DFT results

With DFT (r2SCAN), we obtain for Cu3Al3SiSe8 (P-4) a r2SCAN-BTE κl ∥ a at room temperature of 4.90 W/(m·K), a b-axis κl at room temperature obtained by solving the BTE with the r²SCAN functional of 4.90 W/(m·K), a c-axis phonon thermal conductivity κph at room temperature (Boltzmann transport equation, r²SCAN meta-GGA) of 5.34 W/(m·K), a phonon mean free path at which the normalized cumulative κL reaches 0.5 (BTE with r2SCAN, T = 300 K) of 130.2 nm, an average LTC at room temperature excluding isotope scattering, from r2SCAN Boltzmann transport calculations of 5.09 W/(m·K) and a 4-phonon to total scattering rate ratio for heat-carrying modes (phonon BTE, r2SCAN, 300 K) of 11.7 %.
Calculations on Mn3AlC (Pm-3m) with DFT (r2SCAN) yield a ΔHf of -0.18 eV per atom.